DFT results

When Fe2BiScO6 [R3, No. 146] (FM state) is calculated with r2SCAN, the maximum spin magnetic moment on a single atom is 3.880 μ_B.

We ran PBEsol+DMFT on Al4Ni3Co2 [Pmmm, No. 47] and found that its largest persistent d-electron local moment in the paramagnet is 1.487 μ_B, its maximum equal-time d-shell moment is 1.811 μ_B and its quasiparticle mass enhancement is 4.743.

When PtNiCo2W2Ti2 [Cmmm, No. 65] (+1% equibiaxial strain in (001)) is calculated with SevenNet-0 (machine-learned potential), the atomic volume is 14 Å³ per atom.

When RuNi6Ag3 [P3m1] is calculated with MACE-MPA-0 (machine-learned potential) (remark: without LO-TO splitting), the highest optical phonon frequency at Γ is 255 cm⁻¹.

We ran PBEsol on HfZnCuLiS4 [P222, No. 16] (ε_[010] = -2%, uniaxial) and found that its atomic volume is 20 Å³ per atom.

We ran HSE06 on NbC2 [P6/mmm, No. 191] and found that its computed band gap is 0.0 eV.

We ran r2SCAN on Al8Ta2W [C2/m, No. 12] and found that its atomic volume is 15 Å³ per atom.

When NiCo2Fe9Mn3 [Cm, No. 8] is calculated with r2SCAN (remark: doubtful), the atomic volume is 12 Å³ per atom.